amorphous InGaZnO4 of low density (4.75 g/cm³), O atom (neighbours Zn at 1.91 Å (which has 4 O), Ga at 1.92 Å (4 O), In at 2.11 Å (3 O); 2.08 Å from the defect) at an O vacancy with one H 4.1 Å away (charge 0; as H on metal; the missing O was bonded to 1 In and 2 Ga; the metals nearest to the vacant site are In at 1.7 Å, Ga at 2.3 Å, Zn at 2.3 Å, Zn at 3.8 Å and Ga at 3.8 Å)
functional: r2SCAN
remark: a learned potential made the glass; this form is never the stable one in HSE06
s-orbital spin population in the atom's PAW sphere: 0.009 electrons
p-orbital spin population in the atom's PAW sphere: 0.072 electrons

gas-phase dissociation CoCp(py) → CoCp + pyridine, py: pyridine
functional: ωB97M-V//ωB97X-D3(BJ)
remark: not checked against measurements
bond strength (BDE, 0 K): 1.37 eV

a single Mn adatom on Hf(0001)
functional: transition-state theory on r2SCAN+rVV10 with PBEsol's prefactor
remark: this method missed its lab check on barriers; the adatom is metastable, as it's lower once it enters or rearranges the surface; the slab's magnetism may be an artefact; only a scale, as the barrier is under 3 kT
single-path hopping rate in the most favorable direction at 250 °C: 1.1e+11 s⁻¹
single-path hopping rate in the most favorable direction at 400 °C: 2.1e+11 s⁻¹

O vacancy near the interface of amorphous HfO2 on monolayer MoS2, 3-coordinated site (all Hf) in amorphous HfO2, 5.0 Å away from interface 2
functional: HISS
remark: one site in one model; one charge is only metastable; the defect moves or rebonds away from this site; not converged with the cell's size; a lower structure may be missing; the same calculation in HSE06 missed its lab check
+2/+1 transition energy above the valence-band top of single-layer MoS2: 5.95 eV
+2/0 transition energy above the valence-band top of single-layer MoS2: 4.46 eV

diamond-cubic Ge [Fd-3m], Sn on Ge's site next to interstitial H, at the measured lattice, charge 0, spin 1/2, about C3v symmetry, nucleus: Ge with 3 Ge at 2.43 to 2.45 Å and 1 Sn at 2.60 Å, 2.6 Å from the atom with the most spin, mean of 3 alike
functional: r2SCAN on HSE06 geometries
remark: this charge is never the stable one; sensitive to the k-mesh
spin-up minus spin-down electron count in the atom's Voronoi cell: 0.031 electrons

uncovered (0001) face of ruthenium, band of the C-O stretch of CO bonded to W (the lower in wavenumber of 2 such; 2 modes per cell) at the reacting site after the step W(CO)6 → W(CO)5* + CO*, cell covering 1.0 square nanometres
functional: r2SCAN+rVV10
remark: such values missed their lab check in r2SCAN+rVV10; the product may have lower forms
intensity-weighted band centre (harmonic): 2047 cm⁻¹

COOH adsorbed on the Mo(321) surface precovered with 7.2 × 10^14 Cl atoms/cm², 1.11 nm² of surface per periodic cell
functional: rev-vdW-DF2
remark: this method missed its lab check on clean surfaces
formation energy taking H2O(g), CH4(g) and H2(g) as reference states: 0.97 eV
adsorption energy difference from the bare surface (positive if weaker): 0.60 eV

single C atom interacting with a perfect free-standing monolayer of 1H-MoS2
functional: rev-vdW-DF2 on r2SCAN+rVV10 geometries
remark: r2SCAN+rVV10 missed the one such barrier measured; bonds of the sheet break open; a trap on the path costs more to leave; only between two bound sites, not for getting free; partly strain, at r2SCAN+rVV10's lattice constant
Ea for sheet penetration from the landing site: 0.53 eV

a-In-Zn-O (cation ratio In:Zn = 2:1), Zn atom (bonded to 4 O; 3.96 Å from the defect) at an O vacancy holding one H (charge -1; as H on metal; the missing O was bonded to 2 In and 1 Zn; nearest metals In at 1.4 Å, In at 2.0 Å, Zn at 3.1 Å, Zn at 3.2 Å and In at 3.7 Å)
functional: LAK on r2SCAN geometries
remark: such values missed their lab check; a learned potential made the glass; metals trap two of the electrons, and in HSE06 such forms are almost never as stable as charge +1; includes a lasting rearrangement of the glass
⁶⁷Zn quadrupole coupling C_Q (eQV_zz/h): 33.3 MHz

Nb(110) + 3.3 H/nm² (adsorbed on the bare surface), reaction H(g) → H(surface), simulation cell with a 0.92 nm² cross-section parallel to the surface
functional: rev-vdW-DF2//r2SCAN+rVV10
remark: r2SCAN+rVV10 missed its lab check
mean energy change of the reaction on going from zero to this coverage: -3.37 eV

baddeleyite-type hafnium dioxide, Mg interstitial, +2 charge state, 1 × 10²⁰ defects per cm³, excluding scattering by free carriers, isotropic average
functional: PBEsol (partly with r2SCAN force constants) + T-matrix and Boltzmann transport
remark: the same calculation in r2SCAN missed its lab check on dopants that give free carriers; the defect's scattering is probably a little low; the host's anharmonic force constants fit less well than usual
decrease in the lattice contribution to the thermal conductivity at 300 K: 19 %
increase in inverse thermal conductivity at 300 K: 18 m K/kW

an O vacancy in amorphous In-Ta oxide (In:Ta = 5:1), mean over sites
functional: HSE06 (relaxed in HSE06)
remark: a learned potential made the glass; probably too shallow; leaves out levels buried in the valence band, so may be too shallow; some of its traps are shallow in r2SCAN, and may ionise in a larger cell
filled Kohn-Sham defect level relative to the conduction band minimum, charge 0: -1.38 eV

Si on C's site near the interface of nitrided SiO2 on the polar faces of 4H-SiC, 3.1 Å into the 4H-SiC from interface 2, the C face, (000-1), of 4H-SiC against nitrided SiO2, at a site bonded to 4 Si
functional: TASK
remark: one site in one model; not converged with the cell's size; the same calculation in HSE06 missed its lab check
ε(+1/0) − E_VBM, 4H-SiC: 0.45 eV

C-type scandium(III) oxide, Sc monovacancy, Sc site with 6 O ligands, mean bond length 2.12 Å, net spin moment 1 μB when the charge is 0 and 0 μB when it is -1
functional: r2SCAN
remark: one charge is never the lowest (negative U); such values missed their lab check
reorganization energy in charge state 0, from the optimized geometry of charge state -1: 1.04 eV
electron–phonon coupling strength (Huang–Rhys factor) in charge state 0, from the geometry of charge state -1: 20
effective vibrational energy ħΩ of the charge 0 state along the 0/-1 configuration coordinate: 45 meV
reorganization energy in charge state -1, from the optimized geometry of charge state 0: 1.40 eV
electron–phonon coupling strength (Huang–Rhys factor) in charge state -1, from the geometry of charge state 0: 27
effective vibrational energy ħΩ of the charge -1 state along the 0/-1 configuration coordinate: 46 meV

the reaction HCOOH* → COOH* + H* on Rh(211) precovered with 9.4 CO per nm², 1.07 nm² cell
functional: optB88-vdW//rev-vdW-DF2
remark: not checked against measurements; the layer rearranges into a higher form than its reference, and a lower one may exist
reaction energy with each species adsorbed separately: 0.31 eV

Re (rhenium) [P6_3/mmc], freestanding [0001]-oriented nanowire, 1.25 nm in diameter,, 37 atoms/cell, 300 K, I ∥ wire axis
functional: r2SCAN
remark: not checked against measurements
conductance in the ballistic limit: 11.5 G₀
ballistic conductance normalised to cross-sectional area: 0.734 ×10¹⁵ S/m²
(G_bal/A)/(G_bal/A)_bulk: 0.486
bulk-normalized conductivity (CRTA, same τ as bulk): 0.270